compound & system & functional & remark & result \\
\hline
HCOOH* dissociation to CHOH* and O* on Ru(0001) with 1.9 preadsorbed methylcyclopentadienyl groups per nm² & 1.59 nm² cell & rev-vdW-DF2 & this method missed its lab check on clean surfaces' barriers; an adsorbed state may be short-lived & Ea,rev (from separately adsorbed products) 1.26 eV \\
a-InGaZnO₄ at a low density of 5.24 g/cm³ & Ga atom (bonded to 4 O; 3.90 Å from the defect) at an O vacancy with one H 3.7 Å away (charge -1; as H on metal; the missing O was bonded to 1 In and 2 Zn; the metals nearest to the vacant site are In at 1.7 Å, Zn at 1.8 Å, Zn at 1.9 Å, Zn at 2.5 Å and Zn at 3.2 Å) & HSE06 on r2SCAN geometries & such values missed their lab check; a learned potential made the glass; metals trap two of the electrons, and in HSE06 such forms are almost never as stable as charge +1; the sign means little, as η is near 1 & ⁷¹Ga quadrupole coupling constant (C_Q) 15.8 MHz \\
amorphous In-Ga-Zn oxide (In:Ga:Zn = 1:1:4) & In atom (neighbours O at 2.13, 2.22, 2.22 and 2.25 Å; H at 1.95 Å; nearest metal Zn at 3.15 Å; 1.95 Å from the defect) at an O vacancy with one H 3.6 Å away (charge 0; as H on metal; the missing O was bonded to 2 In and 2 Zn; the metals nearest to the vacant site are In at 1.9 Å, In at 2.2 Å, Zn at 2.3 Å, Zn at 2.5 Å and In at 3.5 Å) & HSE06 on r2SCAN geometries & not checked against measurements; a learned potential made the glass; it may ionize in a larger cell; this method's Ga and In couplings were 30 to 70% too small in two measured radicals; the isotropic part lacks core polarization; this form is never the stable one in HSE06 & isotropic part of the ¹¹⁵In hyperfine tensor 1090 MHz; ¹¹⁵In hyperfine interaction along the principal axis of weakest coupling 1035 MHz; principal value of A(¹¹⁵In) with the second-largest magnitude 1037 MHz; largest-magnitude principal value of the ¹¹⁵In hyperfine tensor 1198 MHz \\
near-interface trivalent silicon (two Si back bonds, one O back bond), HfO₂/SiO₂ bilayer on Si(001) & 0.6 Å into the Si from interface 1, the upper (001) face of Si against SiO2, total charge 0, reaction: Si-H + H2O → Si-OH + H2 & DFT-r2SCAN & one path at one site in one model; r2SCAN's zero-point terms may not suit the hybrids; not checked against measurements & relative energy of the transition structure (zero: neutral passivated defect alone + gaseous H₂O) 1.63 eV \\